First-principles data

At the B2GP-PLYP-D3(BJ)//ωB97X-D3(BJ) level, the F⁻ + Zr channel in DEA to gaseous ZrF (remark: not checked against measurements; a ground state's spin is unsure; spin-contaminated; an atom's spin-orbit lowering may be too small) shows a thermochemical onset at 0 K of 2.95 eV.

According to PBE0-D3(BJ)//ωB97X-D3(BJ), the gas-phase silylation GeH4 + SiH4 → GeH3SiH3 + H2 (remark: not checked against measurements) has an enthalpy of activation at 298 K (singlet pathway, from separated reactants) of 266.3 kJ/mol.